Simulation summary

At the HSE06 level, interstitial H near the interface of amorphous HfO2 on amorphous InGa3Zn2O8 (0.9 Å into the amorphous InGa3Zn2O8 from interface 2, bonded to 1 O at charge +1, bonded to 1 Hf + 2 Zn at charge -1) (remark: one site in one model; shallow levels aren't counted) shows a Fermi-level-independent charge state in the band gap of amorphous InGa$_3$Zn$_2$O$_8$ of 1 e. According to HISS, V_O near the a-Al$_2$O$_3$/a-InGa$_3$Zn$_2$O$_8$ interface (mixed Al/Ga/In coordination (2/1/1), 0.4 Å inside a-Al$_2$O$_3$ from interface 2) (remark: one site in one model; shallow levels aren't counted; includes a wider rearrangement of the stack; a lower structure may be missing) has a Fermi-level-independent charge state in the band gap of amorphous InGa$_3$Zn$_2$O$_8$ of 2 e.